First-principles data

β-Si₃N₄(0001), surface coverage 6.0 NH₂ nm⁻² and 6.0 NH nm⁻², reaction N-H* + MgCp2 → N-Mg(C5H5)* + CpH (first ligand exchange), surface supercell of 1.50 nm² by r2SCAN+rVV10 → Mg-N bond length of the newly formed bond in the product 2.01 Å
(0001) surface of GaN, hydrogen-terminated away from the reaction site, reaction Mg(C5H5)2(g) + NH2* → NH(MgC5H5)* + C5H6(g) (exchange with a surface group; the two bonds swap partners) at a surface Ga atom, 75% H coverage of the top-layer atoms, H bonded to a neighbouring Ga, lateral cell area 1.05 nm² by r2SCAN+rVV10 (remark: the surface rearranged as it relaxed) → Mg-N bond length of the newly formed bond in the product 2.01 Å
Si(100)-2×1 surface with one NH₂ and one H per dimer and all NH₂ groups aligned on one side of the row, reaction N-H* + MgCp2 → N-Mg(C5H5)* + CpH (first ligand exchange), simulation cell of area 1.18 nm² by r2SCAN+rVV10 → length of the newly formed Mg–N bond in the product 1.99 Å